Task: estimate the PET-MAD-S 1.6 (machine-learned potential) result for ScTaB2 [Pmn21, No. 31] (uniaxially strained by +0.75% along [010]).
Answer: total energy per atom referenced to zero strain 0.683 meV atom⁻¹ and axial stress under uniaxial loading (tensile positive) 2.395 GPa